Simulation summary

With r2SCAN+rVV10, we obtain for a surface O atom (bonded to Zn, and to Ga of the adsorbate; accepting an H bond from O; 0.6 Å above the adsorbate-free surface's top heavy atom) beside the adsorbed product of the step O-H* + Ga(NMe2)3 → O-Ga(NMe2)2* + HNMe2 on hydroxylated wurtzite ZnO(0001), with 5.6 bridging OH per nm² (coverage 0.92 per nm²) (remark: the slab has an unscreened polarization field; the product may have lower forms) a bond length O-Zn of 1.89 Å, a bond length O-Ga (to the adsorbate) of 1.78 Å and a hydrogen-bond length from H to its acceptor (accepted from O) of 1.89 Å.